- WCo3 (P4/mmm, no. 123): LDA net magnetization 0.81 μ_B/atom